First-principles data

At the r2SCAN level, ε1-copper germanide (Pmmn, no. 59) (+2% biaxial strain in the (010) plane) (remark: doubtful) shows a strain-induced change in total energy of 5.359 meV per atom.